First-principles data

With r²SCAN, we obtain for ordered Cs0.75Li0.25F (No. 12) a rms displacement at 298 K (Cs, a) of 0.146 Å, a rms displacement at 298 K (Cs, b) of 0.151 Å, a rms displacement at 298 K (Cs, c) of 0.157 Å, a rms displacement at 298 K (Li, a) of 0.136 Å, a rms displacement at 298 K (Li, b) of 0.135 Å and a rms displacement at 298 K (Li, c) of 0.164 Å.
With r²SCAN, we obtain for La2Cu(SeO3)4 (No. 14) a rms displacement at 298 K (La, a) of 0.106 Å, a rms displacement at 298 K (La, b) of 0.082 Å, a rms displacement at 298 K (La, c) of 0.081 Å, a rms displacement at 298 K (Cu, a) of 0.120 Å, a rms displacement at 298 K (Cu, b) of 0.169 Å and a rms displacement at 298 K (Cu, c) of 0.094 Å.
Calculations on Mg2MnIn3S8 (C2/m) with r²SCAN yield a rms displacement at 298 K (In, a) of 0.111 Å, a rms displacement at 298 K (In, b) of 0.100 Å, a rms displacement at 298 K (In, c) of 0.104 Å, a rms displacement at 298 K (S, a) of 0.100 Å, a rms displacement at 298 K (S, b) of 0.096 Å and a rms displacement at 298 K (S, c) of 0.095 Å.
Calculations on Y2CoGeO6 (No. 14) with r2SCAN+U yield a rms displacement at 298 K (Ge, a) of 0.056 Å, a rms displacement at 298 K (Ge, b) of 0.056 Å, a rms displacement at 298 K (Ge, c) of 0.056 Å, a rms displacement at 298 K (O, a) of 0.074 Å, a rms displacement at 298 K (O, b) of 0.072 Å and a rms displacement at 298 K (O, c) of 0.075 Å.
With r²SCAN, we obtain for Ba3Sr2Si2N6 (No. 15) a rms displacement at 298 K (Ba, a) of 0.101 Å, a rms displacement at 298 K (Ba, b) of 0.095 Å, a rms displacement at 298 K (Ba, c) of 0.097 Å, a rms displacement at 298 K (Sr, a) of 0.084 Å, a rms displacement at 298 K (Sr, b) of 0.096 Å and a rms displacement at 298 K (Sr, c) of 0.090 Å.
Calculations on the potassium zirconium telluride K4ZrTe4 (No. 137) with r2SCAN+rVV10 yield a rms displacement at 298 K (K, c) of 0.214 Å, a rms displacement at 298 K (K, perpendicular to c) of 0.186 Å, a rms displacement at 298 K (Zr, c) of 0.146 Å, a rms displacement at 298 K (Zr, perpendicular to c) of 0.139 Å, a rms displacement at 298 K (Te, c) of 0.201 Å and a rms displacement at 298 K (Te, perpendicular to c) of 0.171 Å.
Calculations on Ge2Se3 (No. 166) with r2SCAN+rVV10 yield a rms displacement at 298 K (Ge, c) of 0.130 Å, a rms displacement at 298 K (Ge, perpendicular to c) of 0.101 Å, a rms displacement at 298 K (Se, c) of 0.106 Å and a rms displacement at 298 K (Se, perpendicular to c) of 0.096 Å.
Calculations on Cu2In2TeS3 (C2) with r²SCAN yield a rms displacement at 298 K (Te, a) of 0.103 Å, a rms displacement at 298 K (Te, b) of 0.099 Å, a rms displacement at 298 K (Te, c) of 0.105 Å, a rms displacement at 298 K (S, a) of 0.103 Å, a rms displacement at 298 K (S, b) of 0.102 Å and a rms displacement at 298 K (S, c) of 0.102 Å.